Formula; Space group; System; Theory; Result
Hf3ScP2; P-4m2; -; PET-OMat-S (machine-learned potential); "Hill shear modulus 70.69 GPa; Hill Young's modulus EH 180.4 GPa; c11 196.4 GPa; c12 104.5 GPa; c13 84.26 GPa; c33 278.5 GPa"
Na4GaCl5; C2/m; +2% biaxial strain in the (001) plane; HSE; "unit-cell parameter a 13.79 angstrom; lattice parameter b 4.122 angstrom; lattice parameter c 9.912 angstrom; density ρ 2.310 g/cm3; average nearest-neighbor distance ⟨dNN⟩ 2.842 angstrom; smallest first-neighbour distance of chlorine 2.805 angstrom"